{"formula": "alpha-quartz-type gallium arsenate", "xc": "r²SCAN", "shear modulus [GPa]": 23, "Young's modulus [GPa]": 57}
{"formula": "SnP4O12", "sg": "Pbcn", "xc": "r²SCAN", "shear modulus [GPa]": 20, "Young's modulus [GPa]": 46}
{"formula": "hexagonal Y2Zn2Te", "sg": "P-6m2", "xc": "r²SCAN+rVV10", "shear modulus [GPa]": 38, "Young's modulus [GPa]": 97}
{"formula": "NaCl-type yttrium antimonide", "xc": "r²SCAN", "shear modulus [GPa]": 40, "Young's modulus [GPa]": 100}